First-principles data

Task: estimate the DFT-r2SCAN result for In6P2As3Sb [P-4m2] (remark: without LO-TO splitting).
Answer: top zone-centre optical mode 310 1/cm

Task: estimate the MACE-MPA-0 (machine-learned potential) result for Sr2Pd2Ag [Immm] ([010], [100] shear strain component = +1.5%).
Answer: lowest q = 0 optical phonon frequency ν_opt (minus sign if imaginary) 64.57 1/cm

Q: What does DFT-PBEsol give for aluminum tantalate [C2/c] (remark: without LO-TO splitting)?
A: The top zone-centre optical mode is 801 1/cm.

Q: What does DFT-HSE06 give for Ba2WAlO6 [Fm-3m]?
A: The DOS within ~0.4 eV of E_F is 0.400 states/eV per atom.